| Crystal | Symmetry | Functional | Remark | Result |
|---|---|---|---|---|
| SrNiRuSi2 | F222 | PET-OMat-S (machine-learned potential) | - | frequency of the highest optical mode at Γ in the computed cell 408.2 cm^-1 |
| Li₂V₂Se₅S | P1 | r2SCAN meta-GGA | - | frequency of the highest optical mode at Γ in the computed cell 547.9 cm^-1; enthalpy of mixing ΔH_mix from the Cm end members LiVSe₃ and LiVS₃ 4.338 meV atom⁻¹ |
| rock-salt YAs | Fm-3m | r2SCAN meta-GGA | - | frequency of the highest optical mode at Γ in the computed cell 195.8 cm^-1 |
| Cd₂MnCl₆ | P-31m | r²SCAN+rVV10 | - | frequency of the highest optical mode at Γ in the computed cell 235.7 cm^-1; maximum spin magnetic moment on a single atom 4.574 μ_B |
| Cd₃Se₂S | Cmc2₁ | DFT (PBEsol) | - | frequency of the highest optical mode at Γ in the computed cell 275.3 cm^-1; enthalpy of mixing ΔH_mix from the P63mc end members CdS and CdSe 1.807 meV atom⁻¹ |
| Ca₃GaO | Pm-3m | MACE-MPA-0 (machine-learned potential) | - | frequency of the highest optical mode at Γ in the computed cell 309.9 cm^-1 |
| Sc₂NbVSi₂ | P-4m2 | HSE06 hybrid DFT | doubtful | frequency of the highest optical mode at Γ in the computed cell 356.1 cm^-1; maximum spin magnetic moment on a single atom 1.396 μ_B; enthalpy of mixing ΔH_mix from the P4/nmm end members ScNbSi and ScVSi -23.75 meV atom⁻¹ |
| MgHg2Se3 | Cmc21 | HSE06 hybrid DFT | - | frequency of the highest optical mode at Γ in the computed cell 274.7 cm^-1 |